Simulation summary

When initially clean α-Al<sub>2</sub>O<sub>3</sub>(0001) after 1:2 replacement of oxygen by bromine (5.1 O nm⁻² replaced) (1.37 nm² cell) is calculated with HSE06//r2SCAN+rVV10 (remark: a rebuilt layer, which a real surface needn't reach), the highest occupied level of the slab's upper half (relative to vacuum) is -7.98 eV and the lowest unoccupied level of the slab's upper half (relative to vacuum) is -3.01 eV.
When LaNi2Si (R-3m) is calculated with RPBE + Boltzmann transport with electron-phonon scattering (remark: the same calculation in r2SCAN missed its lab check), the phonon-limited resistivity at 295 K (along a) is 14.1 μΩ cm, the phonon-limited resistivity at 295 K (along c) is 51.8 μΩ cm, the phonon-limited resistivity at 295 K (from the conductivity's mean over directions) is 18.6 μΩ cm and the electron mean free path at 295 K, as ρλ over the phonon-limited resistivity is 5.93 nm.
We ran rev-vdW-DF2 on the reaction CHNH2* → NH2* + CH* on N-terminated ε-TaN(10-11) (remark: not checked against measurements) and found that its reaction energy (each species adsorbed separately) is -1.52 eV.
We ran rev-vdW-DF2 on the reaction 2 Ru(CO)5(g) + 6 SiH2I2(g) → Ru2Si3(s) + 3 SiI4(g) + 10 CO(g) + 6 H2(g) (remark: this method missed its lab check, putting depositions too far uphill) and found that its electronic reaction energy is 3.25 eV, its reaction free energy with each gas at 1 bar (200 °C) is -3.63 eV, its reaction free energy with each gas at 1 bar (300 °C) is -4.92 eV and its reaction free energy with each gas at 1 bar (400 °C) is -6.20 eV.
We ran rev-vdW-DF2//r2SCAN+rVV10 on the reaction HBr(g) → Br(surface) + 1/2 H2(g) on initially bare Si0.5Ge0.5(100), with buckled dimers (p(2×2)), after adsorbing 1.6 Br per nm² (1.23 nm² cell) (remark: r2SCAN+rVV10 missed its lab check on metals; one random arrangement of the alloy) and found that its mean reaction energy (from zero up to this coverage) is -1.55 eV.
When the gas-phase dissociative electron attachment e⁻ + CH2FCH=CH2 → allyl + F⁻ (parent molecule: 3-fluoropropene, allyl: allyl radical) is calculated with CCSD(T)//ωB97X-D3(BJ) (remark: not checked against measurements), the thermochemical threshold energy at 0 K is 0.80 eV.
We ran CCSD(T) with measured sublimation enthalpies and rev-vdW-DF2's formation energy of the solid on the net deposition reaction MoF<sub>5</sub> (g) + 13⁄2 SiHCl<sub>3</sub> (g) -> MoSi<sub>2</sub> (s) + 13⁄4 SiCl<sub>4</sub> (g) + 5⁄4 SiF<sub>4</sub> (g) + 13⁄2 HCl (g) and found that its reaction enthalpy at 298 K is -4.59 eV.
We ran RPBE//r2SCAN+rVV10 on the reaction Al* + 3 F* + H2(g) → AlHF2(g) + HF(g) at the added Al atom (originally bonded to 5 F) on α-AlF<sub>3</sub>(01-12) with one extra AlF<sub>3</sub> formula unit (1.92 nm² cell) (remark: r2SCAN+rVV10 missed its lab check on which materials etch) and found that its overall reaction energy per atom removed is 3.24 eV.
We ran PBEsol on rocksalt MgO with 4 Mg replaced by Sr in a supercell of 16 formula units (one quasi-random cell, stress-free, space group Cm, pseudocubic axes a ≤ b ≤ c, single domain at 0 K and fixed strain) (remark: not checked against measurements; the cell is polar, so this may be a frozen ferroelectric's response; its symmetry isn't settled; r2SCAN+rVV10 misses the rise in permittivity seen in real (Be,Mg)O films) and found that its permittivity between fields of ±1 MV/cm (along b) is 50.6, its polarization induced by 1 MV/cm (along b, in the stiffer sense) is 3.98 μC/cm², its energy density stored at 1 MV/cm (along b, in the stiffer sense) is 1.46 J/cm³, its polarization induced by 1 MV/cm (along b, in the softer sense) is 4.81 μC/cm² and its energy density stored at 1 MV/cm (along b, in the softer sense) is 1.83 J/cm³.
When a C atom (in C2H7GaN; bonded to 2 H, C and Ga) of the adsorbed product of the step N-GaEt2* + NH3 → N-GaEt(NH2)* + C2H6 (earlier: GaEt3 binds at N-H and loses Et as C2H6) on Si<sub>3</sub>N<sub>4</sub>(0001) (β phase, NH<sub>2</sub>: 6.0 nm⁻², NH: 6.0 nm⁻²) (coverage 0.67 per nm²) is calculated with r2SCAN on r2SCAN+rVV10 geometries (remark: the product may have lower forms), the Bader charge of C (ground state) is -0.33 e, the Bader charge of C (with the core hole, counting its charge) is -1.16 e and the adsorbate's gain of Bader electrons with the core hole (which overstates the charge transfer) is 0.19.
When the aqueous reaction HF + H8O7Si5 (SMILES O[Si]12O[SiH2]O[SiH](O[SiH2]O1)O[SiH2]O2) → H9FO7Si5 (SMILES O[SiH2]O[SiH]1O[SiH2]O[Si](O)(F)O[SiH2]O1) (undissociated molecules at 1 mol/L in pure water, no explicit solvent) is calculated with ωB97M-V/C-PCM//B3LYP-D4 (remark: checked against only a few measurements), the Gibbs energy of reaction at 25 °C is -10.5 kJ/mol.
When the first transition state in the aqueous cleavage of the Si-N bond of Si(OH)2-NH in the ring Si(OH)2NH(SiH2NH)2 (a cluster model of silicon nitride) by HF (3 further explicit waters, etchant at 1 mol/L, associative path; at this point: Si-F forms) is calculated with ωB97M-V/SMD//B3LYP-D4, the Si-N Wiberg bond order (bond to the leaving group) is 0.51, the intrinsic atomic orbital charge on the central Si is 1.84 e, the intrinsic atomic orbital charge on the leaving N is -0.95 e and the Si-F Wiberg bond order (forming bond) is 0.15.
We ran rev-vdW-DF2 on the cyclo-C(CH<sub>2</sub>CH<sub>3</sub>)CH<sub>2</sub>CH<sub>2</sub>CH<sub>2</sub>CHCH adsorption structure on Ru(10-11) and found that its shortest bond from adsorbate C to surface Ru is 2.16 Å, its shortest bond from adsorbate H to surface Ru is 1.90 Å, its longest C-C bond length within the adsorbate is 1.54 Å and its longest C-H bond length within the adsorbate is 1.18 Å.
We ran r2SCAN-D4//ωB97X-D3(BJ) on gaseous MoF5(NHMe) (name: pentafluoro(methylamido)molybdenum) (remark: not checked against measurements; the ion is at best metastable) and found that its adiabatic ionization energy is 9.52 eV.
When dissociative electron attachment to gas-phase MoClBr yielding Br⁻ and MoCl is calculated with r2SCAN-D4//ωB97X-D3(BJ) (remark: not checked against measurements), the thermochemical threshold energy at 0 K is 0.06 eV.
We ran harmonic transition-state theory on optB88-vdW//rev-vdW-DF2 on the elementary step cyclo[CCHCH(O)CHCHCH]* + O* -> cyclo[CCCH(O)CHCHCH]* + OH* on the Ir(211) surface (remark: the same calculation in rev-vdW-DF2 missed its lab check on barriers) and found that its log10 of the forward rate constant in s⁻¹ (200 °C, per site at unit coverages) is -2.3, its log10 of the forward rate constant in s⁻¹ (300 °C, per site at unit coverages) is 0.4, its log10 of the forward rate constant in s⁻¹ (400 °C, per site at unit coverages) is 2.3 and its log10 of the backward rate constant in s⁻¹ (300 °C, per site at unit coverages) is 0.0.